Simulation summary

zinc-blende SiGe, cobalt interstitial, an ordered alloy, charge +1, spin 1, about Td symmetry, nucleus: Co with 4 Si at 2.45 to 2.46 Å and 6 Ge at 2.80 to 2.81 Å, part of the defect and with the most spin; PBEsol on HSE06 geometries (remark: not checked against measurements); quadrupole coupling eQVzz/h of ⁵⁹Co: 0.00 MHz
hexagonal lanthanum oxide [P3̄m1], cobalt-for-lanthanum substitution, charge -1, spin 3/2, about C3v symmetry, nucleus: Co with 4 O at 2.00 to 2.08 Å, part of the defect and with the most spin; HSE06 hybrid DFT (remark: not checked against measurements); quadrupole coupling eQVzz/h of ⁵⁹Co: -91.3 MHz; field-gradient asymmetry η: 0.00
rutile titanium dioxide [P4₂/mnm], cobalt-for-titanium substitution, charge 0, spin 1/2, about C1 symmetry, nucleus: Co with 6 O at 1.85 to 1.91 Å, part of the defect and with the most spin; HSE06 hybrid DFT (remark: not checked against measurements; a lower, rearranged state exists); quadrupole coupling eQVzz/h of ⁵⁹Co: -134 MHz; field-gradient asymmetry η: 0.33
cubic Y2O3 [Ia-3], Co on Y's site, charge -2, spin 1, on the Y site with 6 O at a mean 2.28 Å, about C1 symmetry, nucleus: Co with 3 O at 2.01 to 2.09 Å, part of the defect and with the most spin; r2SCAN on HSE06 geometries (remark: not checked against measurements); quadrupole coupling eQVzz/h of ⁵⁹Co: 68.4 MHz